First-principles data

sulfur substituting for nickel at the coincidence interface of NiAl(110) with N-terminated wurtzite-type AlN(000-1), one solute per 0.93 nm² of interface, lattice-matched at 8:11 surface cells with a 12.4° twist, mismatch strain of 3.7% and -2.7% taken up by AlN by RPBE (remark: not checked against measurements; an idealized interface, with no sites tried inside the AlN; the solute relaxes over 1 Å off that site) → lowest segregation energy, referenced to a substitutional site in bulk NiAl (negative values favour segregation) -2.96 eV
substitutional Ta on the Ni sublattice at the Σ9 (221)/[1-10] STGB in CsCl-type NiAl, solute on the Ni site 1.3 Å away from the interface plane, boundary area of 0.74 nm² per solute atom by r²SCAN (remark: not checked against measurements) → impurity segregation energy with respect to a substitutional lattice site in bulk NiAl (negative if bound) -0.30 eV